{"formula": "the reaction SiOC(CH3)(CHC(CH3)(O))* → acac* + Si* on Co/Si-terminated CoSi(100)", "case": "acac: acetylacetonate", "xc": "rev-vdW-DF2", "remark": "not checked against measurements", "energy of reaction with all species adsorbed separately [eV]": 0.11}
{"formula": "a-SiC:H (42 at.% H, Si40C44H60)", "case": "reaction Si-H + HF → Si-F + H2 of one molecule with one Si-H bond, at one 1.49 Å bond picked for a low transition state, with the attacked Si bonded to H at 1.49, C at 1.86, C at 1.90 and C at 1.92 Å, and the leaving H to 1 Si", "xc": "r²SCAN+rVV10", "remark": "this method missed its lab check on reaction energies; the glass is a bond-switching model", "net reaction energy (zero at infinitely separated molecule and glass, byproduct evolved as free gas, exothermic negative) [eV]": -1.46}
{"formula": "amorphous InGaZnO4", "case": "In atom (bonded to 6 O; 2.78 Å from the defect) at interstitial H (charge -1; as a hydroxyl; nearest metals Ga at 2.7 Å, In at 2.8 Å, In at 2.8 Å, Zn at 2.9 Å and In at 2.9 Å)", "xc": "r2SCAN", "remark": "such values missed their lab check, which had only other elements; a learned potential made the glass; it may ionize in a larger cell; metals trap two of the electrons, and in HSE06 such forms are almost never as stable as charge +1", "nuclear quadrupole interaction constant C_Q(¹¹⁵In) [MHz]": 138, "EFG tensor asymmetry": 0.61}
{"formula": "a-InGaZnO (In:Ga:Zn = 2:1:1)", "case": "In atom (neighbours O at 2.08, 2.12, 2.14, 2.18, 2.38 and 2.49 Å; nearest metal Ga at 3.06 Å; 2.59 Å from the defect) at interstitial H (charge +1; as a hydroxyl; nearest metals Zn at 2.6 Å, In at 2.6 Å, In at 2.6 Å, Zn at 3.0 Å and Ga at 3.0 Å)", "xc": "HSE06 on r²SCAN geometries", "remark": "such values missed their lab check, which had only other elements; a learned potential made the glass", "nuclear quadrupole interaction constant C_Q(¹¹⁵In) [MHz]": 304, "EFG tensor asymmetry": 0.55}